Simulation summary

We ran DFT (r2SCAN) on a v_Hf-F_O pair in hafnon (hafnium silicate) (charge -1, C1 symmetry, atom: the defect's F, with 1 Si and 1 Hf as neighbours) and found that its valence angle ∠(Si–F–Hf) is 97 degrees.